First-principles data

We ran r²SCAN+U+rVV10 on Fe2TcCl8 (C2/m, #12) and found that its principal EFG component Vzz at the Fe site is 14.5 ×10²¹ V/m², its EFG asymmetry (Fe) is 0.15, its principal EFG component Vzz at the Tc site is 2.27 ×10²¹ V/m², its EFG asymmetry (Tc) is 0.95, its size of the Tc NMR quadrupolar coupling CQ is 7.07 MHz and its position of the highest-frequency peak in the technetium NQR spectrum is 1.09 MHz. When C14H16O3 (P2_1/m, #11) is calculated with r²SCAN + spin-orbit coupling, the r2SCAN+SOC band gap is 2.09 eV. When Y6RuRh5 (Cmmm, #65) is calculated with DFT (r2SCAN), the reflectance at 450 nm is 35 %, the reflectance at 550 nm is 42 %, the reflectance at 633 nm is 54 % and the reflectance at 650 nm is 56 %. When Ti3NbGa (P2_1/m, #11) is calculated with DFT (r2SCAN), the ρλ along the worst axis is 23.2 ×10⁻¹⁶ Ω m² and the spin polarization P of the electric current is -11 %.